DFT results

GGA-PBEsol gives chalcopyrite ZnSnN₂ (remark: without LO-TO splitting) a highest zone-center phonon of 640 cm-1.

GGA-PBEsol gives Co3N (P-6m2) (remark: without LO-TO splitting) a highest zone-center phonon of 553 cm-1.

MS0 gives Al7 P5 Sb2 (R3m) an electron effective mass of 0.35 m_e.

GW (G0W0@HSE06) predicts that In2 N4 Sc1 Y1 (Pmm2) (-3% uniaxial strain along [001]) has a theoretical smallest direct gap of 2.984 eV.

r²SCAN predicts that ordered Mg₀.₂₅Cd₀.₂₅Zn₀.₅Se₀.₅S₀.₅ (C2) (-2.25% biaxial strain in the (001) plane) has a lowest optical phonon at the zone centre (negative if imaginary) of 65.39 cm⁻¹.

rVV10 predicts that S1 Se5 Ti2 Zr1 (Cm) has a formation energy of -1.2 eV/atom.

PBEsol on HSE06 bands + SOC gives Al1 As1 Ga2 P2 (I-4m2) (-2.25% biaxial strain in the (001) plane) an electron mobility at 300 K (mean over directions) of 371.6 cm²/(V s), an electron mobility at 300 K (in the strained plane, on average) of 320.4 cm²/(V s), an electron mobility at 300 K (normal to the strained plane) of 474.1 cm²/(V s), a hole mobility at 300 K (mean over directions) of 449.6 cm²/(V s), a hole mobility at 300 K (in the strained plane, on average) of 493.8 cm²/(V s) and a hole mobility at 300 K (normal to the strained plane) of 361.3 cm²/(V s).

GGA-PBEsol gives Co4 Fe1 Ti3 (Im-3m) a magnetic moment of 0.6 μB/atom.

r²SCAN+rVV10 gives Se4 Te4 V1 W3 (Pmm2) a formation energy of -0.4 eV/atom.

SG4 predicts that Al4 Ga1 N2 P3 (I-4m2) (+0.8% biaxial strain in the (001) plane) has an energy relative to the unstrained cell of 0.841 meV/atom and a mean in-plane stress, positive in tension of 1.102 GPa.

SevenNet-0 (machine-learned potential) gives Co5 Pt1 (Cmmm) a lowest optical phonon at the zone centre (negative if imaginary) of 102.7 cm⁻¹.

GGA-PBEsol predicts that Ga1 Mo1 Zn2 (P4/mmm) (remark: without LO-TO splitting) has a highest zone-center phonon of 249 cm-1.

r²SCAN predicts that Rb4HCl3 (Cmmm) (at 2 GPa) has a lowest optical phonon at the zone centre (negative if imaginary) of 34.07 cm⁻¹, a mean electronic relative permittivity of 2.420 and a long-wavelength refractive index (mean over directions) of 1.556.

GGA-PBEsol predicts that Mn2 O6 Ti1 (P-31m) (remark: not the ground state; doubtful) has an electron effective mass of 2.65 m_e.

GFN1-xTB (tight binding) gives As1 B2 P1 (P-4m2) (at 12 GPa) a volume of 12 Å³/atom.

PET-OMat-S+D3(BJ) (machine-learned potential) gives Br1 Cl1 I1 Y1 (C2) a formation energy of -2.2 eV/atom.

MACE-MPA-0 (machine-learned potential) gives Co1 Ge1 Si1 (F-43m) a lowest optical phonon at the zone centre (negative if imaginary) of 229.1 cm⁻¹.

SevenNet-l3i5 (machine-learned potential) gives Cs1 F6 In1 Zn1 (P312) an elastic constant C44 of 9.73 GPa, a Poisson's ratio (Hill average) of 0.328, a longitudinal speed of sound in a polycrystal of 3.343 km/s, a transverse speed of sound in a polycrystal of 1.692 km/s and an elastic Debye temperature of 208.2 K.

HSE06+BSE predicts that BeO (P63/m) has a binding energy of the lowest direct exciton of 0.803 eV, an energy of the lowest bright exciton of 7.509 eV and a refractive index at 589 nm with excitons of 1.685. In the lab, BeO (hexagonal, P63mc) shows a refractive index of 1.72 (at 589 nm). In the lab, BeO (wurtzite, P63mc) shows an exciton binding energy of 175 meV.

TPSS gives Ga1 In2 Zr1 (I4/mmm) (at 1.5 GPa) a density of states within about 0.2 eV of the Fermi level of 0.299 states/eV per atom and a mean Fermi velocity of 7.262 10⁵ m/s.

PBEsol+D3(BJ) predicts that ordered InGa₀.₅Al₀.₅O₃ (P-6m2) (at 20 GPa) has a volume of 10 Å³/atom.

PBEsol+U gives F6 Ni1 Sr1 (R-3) a theoretical band gap of 2.3 eV.

vdW-DF2 gives Cs2 F4 In1 Rb1 (P2/m) a bulk modulus of 28 GPa.

r²SCAN gives Ge1 Hf2 Mg2 O8 (C2) a formation energy of -2.9 eV/atom.